Simulation summary

Calculations on CsVS₂ (space group #98) (transition: Curie) with HSE06 fit to orders yield a Curie-Weiss temperature by the fit to orders in HSE06 of -176 K. Calculations on CaCu₃Tc₄O₁₂ (space group #204) (transition: Néel) with HSE06 fit to orders yield a Curie-Weiss temperature by the fit to orders in HSE06 of -877 K. Calculations on Cu₅FeSc₆O₁₃ (space group #187) (transition: Néel) with HSE06 fit to orders yield a Curie-Weiss temperature by the fit to orders in HSE06 of -1403 K. With HSE06 fit to orders, we obtain for delafossite CuFeO2 (space group R-3m) (transition: Néel) a Curie-Weiss temperature by the fit to orders in HSE06 of 32 K. Calculations on copper diarsenate (space group #43) (transition: Néel) with HSE06 fit to orders yield a Curie-Weiss temperature by the fit to orders in HSE06 of -15 K. Calculations on Cu2MoO5 (space group I41/a) (transition: Néel) with HSE06 fit to orders yield a Curie-Weiss temperature by the fit to orders in HSE06 of 0.0 K.